| Crystal | Symmetry | Method | Absorption of a small sphere in water (400 to 700 nm) [μm²/μm³] | Absorption of a small sphere in water (700 to 1350 nm) [μm²/μm³] |
|---|---|---|---|---|
| Ir$_{6}$WTi | P-6m2, #187 | r2SCAN | 5.5 | 3.1 |
| NdIr2Ge2 | P4/nmm | r2SCAN | 18 | 5.5 |
| Mg14NiBi | P-6m2 | r2SCAN | 7.7 | 2.3 |
| SnPdNd | Pnma, #62 | r2SCAN | 17 | 7.6 |
| NbTaCa$_{2}$N$_{4}$ | P2/m, #10 | r2SCAN | 15 | 20 |
| CuCoZr$_{2}$ | P4/mmm, #123 | r2SCAN | 15 | 7.0 |
| Ti4Fe3Co | Pmmm | r2SCAN | 8.7 | 4.3 |
| GaCu$_{2}$La$_{2}$ | Immm, #71 | r2SCAN | 20 | 4.4 |